Formula; Symmetry; System; measured; Method; Remark; Result
Zn2OCl2; Fddd, #70; -; -; r²SCAN; doubtful; hole mass (harmonic mean over directions) 1.295 m_e
cubic CdS; F-43m, #216; strained +1.5% in shear between [110] and [001]; unstrained CdS (phase not stated): hole mass 0.8 m_e (weighted average); r²SCAN; -; "hole mass (harmonic mean over directions) 0.351 m_e; energy relative to the unstrained cell 0.461 meV/atom; shear stress 0.387 GPa"